{"compound": "V2O5 (vanadia)", "space_group": "#43", "method": "DFT-r2SCAN", "remark": "signs depend on the cell's orientation", "ionic part of the EO coefficient r42 [pm/V]": -2.75, "ionic part of the EO coefficient r33 [pm/V]": -1.90, "ionic part of the EO coefficient r51 [pm/V]": -2.36, "ionic part of the EO coefficient r23 [pm/V]": -0.08, "ionic part of the EO coefficient r13 [pm/V]": 0.10}